Task: estimate the DFT (r2SCAN) result for RbPN2 (Fd-3m).
Answer: net magnetic moment 0.00 μB per atom